First-principles data

When a scandium-for-cobalt substitution in α′-CoFe (12.5% Sc substitution) is calculated with PBEsol+DMFT, the maximum dynamically screened moment of a d shell in the paramagnetic state is 2.250 μ_B and the maximum instantaneous local moment of a d shell is 2.574 μ_B.

We ran WC on a V_Na^{×} center in RuNa2F6 (P-31m, #162) (27-atom supercell, referenced to the pure elements) (remark: doubtful: it includes the strain energy of another functional's geometry) and found that its formation energy is 3.3 eV.

When ScCo$_4$Zn (F$\bar{4}$3m) is calculated with BEEF-vdW, the density of states within about 0.4 eV of the Fermi energy is 1.107 states/eV per atom, the degree of spin polarisation around E$_F$ is -62.49 % and the maximum spin magnetic moment on a single atom is 1.341 μ_B.

When an aluminum-for-platinum substitution in A15 V$_3$Pt (12.5% Al substitution) is calculated with PBEsol, the density of states within about 0.4 eV of the Fermi energy is 1.122 states/eV per atom.

We ran PBEsol on the (010) face of CoPt$_2$Cu$_4$ (Immm) (7.2 Å thick film) and found that its net magnetic moment μ is 0.3 μB/atom.

When the (010) face of Ca$_2$GaGeAs (P2$_1$/m) (8.3 Å thick film) is calculated with r2SCAN, the electron affinity is 3.6 eV.

When a 2D form of WReSe$_4$ (Pmmn) (2L) is calculated with LDA, the E$_{vac}$ − E$_F$ is 4.3 eV.

When In substituting for Hg in AgHg2AlS4 (I-42m) (1 in 8) is calculated with r2SCAN, the a-axis length is 5.863 Å, the c is 11.06 Å, the ⟨d⟩ from the doped site to its 4 NNs is 2.513 Å and the relative change in volume per atom is 0.970 %.